Simulation summary

Formula	Theory	Remark	Result
oxygen vacancy in amorphous In–Ga–Zn–O (In:Ga:Zn = 1:1:2)	HSE06 + transition-state theory with r2SCAN prefactors	a learned potential made the glass; not checked against measurements	standard deviation among samples of the activation energy of the defect diffusivity D, charge +2, 100 to 400 °C 0.22 eV
interstitial H in amorphous In-Ga-Zn oxide (In:Ga:Zn = 4:2:3)	r2SCAN + transition-state theory	a learned potential made the glass; the activation energy is too high, to judge by measurements	standard deviation among samples of the activation energy of the defect diffusivity D, charge +1, 100 to 400 °C 0.13 eV
amorphous gallium zinc oxide (Ga:Zn = 1:1 in atomic ratio) with interstitial hydrogen	HSE06 (relaxed in HSE06) + transition-state theory with r2SCAN prefactors	a learned potential made the glass; the activation energy is too high, to judge by measurements	standard deviation among samples of the activation energy of the defect diffusivity D, charge +1, 100 to 400 °C 0.12 eV
an O vacancy in amorphous In-Ga-Zn oxide (In:Ga:Zn = 1:4:1)	r2SCAN + transition-state theory	a learned potential made the glass; not checked against measurements	standard deviation among samples of the activation energy of the defect diffusivity D, charge +2, 100 to 400 °C 0.37 eV
amorphous indium zinc oxide (In:Zn = 2:1 in atomic ratio) with interstitial hydrogen	DD-PBE0 + transition-state theory with r2SCAN prefactors	a learned potential made the glass; the activation energy is too high, to judge by measurements	standard deviation among samples of the activation energy of the defect diffusivity D, charge +1, 100 to 400 °C 0.20 eV
amorphous indium gallium oxide (In:Ga = 1:2 in atomic ratio) with interstitial hydrogen	HSE06 (relaxed in HSE06) + transition-state theory with r2SCAN prefactors	a learned potential made the glass; the activation energy is too high, to judge by measurements	standard deviation among samples of the activation energy of the defect diffusivity D, charge +1, 100 to 400 °C 0.18 eV
H interstitial in 2:3:1 (In:Ga:Zn) amorphous In-Ga-Zn oxide	r2SCAN + transition-state theory	a learned potential made the glass; the activation energy is too high, to judge by measurements	standard deviation among samples of the activation energy of the defect diffusivity D, charge +1, 100 to 400 °C 0.20 eV
oxygen vacancy in amorphous In–Ga–Zn–O (In:Ga:Zn = 3:2:1)	HSE06 (relaxed in HSE06) + transition-state theory with r2SCAN prefactors	a learned potential made the glass; not checked against measurements	standard deviation among samples of the activation energy of the defect diffusivity D, charge +2, 100 to 400 °C 0.18 eV
oxygen vacancy in amorphous Ga–Zn–O (Ga:Zn = 1:2)	HISS + transition-state theory with r2SCAN prefactors	a learned potential made the glass; not checked against measurements	standard deviation among samples of the activation energy of the defect diffusivity D, charge +2, 100 to 400 °C 0.35 eV
oxygen vacancy in amorphous Ga–Zn–O (Ga:Zn = 1:5)	HSE06 + transition-state theory with r2SCAN prefactors	a learned potential made the glass; not checked against measurements	standard deviation among samples of the activation energy of the defect diffusivity D, charge +2, 100 to 400 °C 0.18 eV
amorphous indium gallium oxide (In:Ga = 3:1 in atomic ratio) with interstitial hydrogen	DD-PBE0 + transition-state theory with r2SCAN prefactors	a learned potential made the glass; the activation energy is too high, to judge by measurements	standard deviation among samples of the activation energy of the defect diffusivity D, charge +1, 100 to 400 °C 0.22 eV
interstitial H in amorphous In-Ga-Zn oxide (In:Ga:Zn = 2:1:3)	HISS + transition-state theory with r2SCAN prefactors	a learned potential made the glass; the activation energy is too high, to judge by measurements	standard deviation among samples of the activation energy of the defect diffusivity D, charge +1, 100 to 400 °C 0.15 eV
O-site vacancy in the amorphous phase of InGaZnO₄	r2SCAN + transition-state theory	a learned potential made the glass; not checked against measurements	standard deviation among samples of the activation energy of the defect diffusivity D, charge +2, 100 to 400 °C 0.14 eV
amorphous indium zinc oxide (In:Zn = 1:3 in atomic ratio) with interstitial hydrogen	DD-PBE0 + transition-state theory with r2SCAN prefactors	a learned potential made the glass; the activation energy is too high, to judge by measurements	standard deviation among samples of the activation energy of the defect diffusivity D, charge +1, 100 to 400 °C 0.20 eV
interstitial H in amorphous In-Ga-Zn oxide (In:Ga:Zn = 3:1:1)	HISS + transition-state theory with r2SCAN prefactors	a learned potential made the glass; the activation energy is too high, to judge by measurements	standard deviation among samples of the activation energy of the defect diffusivity D, charge +1, 100 to 400 °C 0.14 eV
H interstitial in 1:3:6 (In:Ga:Zn) amorphous In-Ga-Zn oxide	HISS + transition-state theory with r2SCAN prefactors	a learned potential made the glass; the activation energy is too high, to judge by measurements	standard deviation among samples of the activation energy of the defect diffusivity D, charge +1, 100 to 400 °C 0.12 eV
oxygen vacancy in amorphous In–Ga–Zn–O (In:Ga:Zn = 1:2:1)	HSE06 + transition-state theory with r2SCAN prefactors	a learned potential made the glass; not checked against measurements	standard deviation among samples of the activation energy of the defect diffusivity D, charge +2, 100 to 400 °C 0.25 eV